- D1a WNi4, (110)-oriented single crystal, current in the (110) plane at 90° to [001], completely diffuse boundary scattering at the surfaces: r2SCAN + a Boltzmann size-effect model (remark: not checked against measurements; its bulk resistivity comes from a calculation that missed its lab check) thin-film resistivity at 295 K (5 nm thick) 47.0 μΩ cm, thin-film resistivity at 295 K (10 nm thick) 39.8 μΩ cm, thin-film resistivity at 295 K (20 nm thick) 36.1 μΩ cm
- LiRh3 in Imm2, (001) top surface, current in that plane and perpendicular to [100], single crystal with fully diffuse surfaces: r2SCAN + a Boltzmann size-effect model (remark: not checked against measurements; its bulk resistivity comes from a calculation that missed its lab check) thin-film resistivity at 295 K (5 nm thick) 26.6 μΩ cm, thin-film resistivity at 295 K (10 nm thick) 22.6 μΩ cm, thin-film resistivity at 295 K (20 nm thick) 20.5 μΩ cm
- CaAg2 in Imma, (110)-oriented single crystal, current in the (110) plane at 90° to [1-11], completely diffuse boundary scattering at the surfaces: r2SCAN + a Boltzmann size-effect model (remark: not checked against measurements; its bulk resistivity comes from a calculation that missed its lab check) thin-film resistivity at 295 K (5 nm thick) 26.3 μΩ cm, thin-film resistivity at 295 K (10 nm thick) 17.8 μΩ cm, thin-film resistivity at 295 K (20 nm thick) 13.1 μΩ cm
- Lu2Au2In in P4/mbm, J ∥ [10-1] on (111), single crystal, Fuchs-Sondheimer-type diffuse surfaces with p = 0: RPBE + a Boltzmann size-effect model (remark: not checked against measurements; its bulk resistivity comes from a calculation that missed its lab check; the phonons aren't converged; the lattice has imaginary phonons at 295 K in one or more functionals) thin-film resistivity at 295 K (5 nm thick) 76.2 μΩ cm, thin-film resistivity at 295 K (10 nm thick) 62.1 μΩ cm, thin-film resistivity at 295 K (20 nm thick) 55.3 μΩ cm
- LiIr3 in Imm2, (110) top surface, current in that plane and perpendicular to [001], single crystal with fully diffuse surfaces: r2SCAN + a Boltzmann size-effect model (remark: not checked against measurements; its bulk resistivity comes from a calculation that missed its lab check) thin-film resistivity at 295 K (5 nm thick) 33.3 μΩ cm, thin-film resistivity at 295 K (10 nm thick) 27.4 μΩ cm, thin-film resistivity at 295 K (20 nm thick) 24.4 μΩ cm
- Nb5B6 in Cmmm, averaged over orientations, grain-boundary-free, specularity parameter 0, a shorter than b: r2SCAN + spin-orbit coupling + a Boltzmann size-effect model (remark: not checked against measurements; its bulk resistivity comes from a calculation that missed its lab check) thin-film resistivity at 295 K (5 nm thick) 24.8 μΩ cm, thin-film resistivity at 295 K (10 nm thick) 18.8 μΩ cm, thin-film resistivity at 295 K (20 nm thick) 15.5 μΩ cm, thin-film resistivity at 295 K (50 nm thick) 13.6 μΩ cm